* FeAlCrO4 (Imma), (110) surface: r²SCAN E_surf 1.35 J m⁻²
* (31-42)-oriented LiAuSc6I12 surface (#148): r²SCAN+rVV10 (remark: may be polar) E_surf 0.29 J m⁻²
* (021)-oriented Ag9Cu3V4O16 surface (#1): r²SCAN (remark: may be polar) E_surf 0.48 J m⁻²
* (101)-oriented In3TaO7 surface (#20): r²SCAN E_surf 0.78 J m⁻²
* Zn3Ga24N27H2 (R3m), (10-14) surface: r²SCAN E_surf 1.74 J m⁻²
* NaGaSe2 (I-42d), (110) surface: r²SCAN E_surf 0.38 J m⁻²
* Ta2WCo2Au2 (I4/mmm), (001) surface: r²SCAN E_surf 1.10 J m⁻²
* (010)-oriented YReB4 surface (#55): r²SCAN E_surf 2.62 J m⁻²
* (102)-oriented Hf2Ni2AlSb surface (#122), no spin: r²SCAN E_surf 2.07 J m⁻²
* (10-10)-oriented U2Co3Be surface (#194), no spin: PBEsol E_surf 2.78 J m⁻²
* (001)-oriented CsZr22Si16Te4 surface (#65): r²SCAN E_surf 0.21 J m⁻²
* (0001)-oriented Mg2WMoN4 surface (#187): r²SCAN E_surf 2.70 J m⁻²
* MgPdIn (F-43m), (331) surface: r²SCAN E_surf 0.93 J m⁻²
* (11-20)-oriented cadmium metaborate surface (#173): r²SCAN E_surf 1.17 J m⁻²
* (010)-oriented Fe2Cr3O12 surface (#60): r²SCAN+U+rVV10 (remark: perhaps lowered by a distortion) E_surf 0.54 J m⁻²
* (101)-oriented Na2TlVO4 surface (#121), another cut: r²SCAN E_surf 0.33 J m⁻²
* (01-1)-oriented CNS2F5 surface (#2): r²SCAN+rVV10 E_surf 0.10 J m⁻²
* (112)-oriented double perovskite strontium magnesium tungstate surface (#87): r²SCAN+rVV10 (remark: perhaps lowered by a distortion) E_surf 1.43 J m⁻²
* ZrNiSb (Pnma), (100) surface, no spin: r²SCAN (remark: perhaps lowered by a distortion) E_surf 1.55 J m⁻²
* (001)-oriented Hf5TiC6 surface (#123): r²SCAN E_surf 1.79 J m⁻²
* (132)-oriented Sr3AlN3 surface (#12): r²SCAN+rVV10 E_surf 1.10 J m⁻²
* (20-21)-oriented Mo2Tc2C3 surface (#187): r²SCAN E_surf 3.28 J m⁻²
* ZrCu4Cd (F-43m), (211) surface: r²SCAN E_surf 1.83 J m⁻²
* (10-11)-oriented Ba3Sr3In2Ir2O12 surface (#155): r²SCAN (remark: may be polar) E_surf 1.22 J m⁻²